With HSE06 hybrid DFT, we obtain for RbPb2Ta3O10 (P4/mmm) a theoretical bandgap energy of 3.14 eV.

With r2SCAN+rVV10, we obtain for CsInThBr6 (P-31c) a theoretical bandgap energy of 3.13 eV.

Calculations on HoOs2Si2 (I4/mmm) with r2SCAN meta-GGA (remark: 4f levels left out) yield a theoretical bandgap energy of 0.00 eV.

With HSE06 hybrid DFT, we obtain for TlCdAlF6 (Imma) a theoretical bandgap energy of 6.02 eV.